Calculated properties

When perovskite rubidium manganese fluoride (Pm-3m) is calculated with optB86b-vdW, the largest local spin magnetic moment μ_spin is 4.472 Bohr magnetons.

When ordered In0.5Al0.5VO4 (P-3m1) is calculated with r²SCAN, the largest local spin magnetic moment μ_spin is 0.000 Bohr magnetons.

When K3ScV2O8 (P-3m1) is calculated with r²SCAN, the largest local spin magnetic moment μ_spin is 0.000 Bohr magnetons.

When Ta3CoPt2Al3 (P-62c) is calculated with GGA-PBE, the largest local spin magnetic moment μ_spin is 0.000 Bohr magnetons.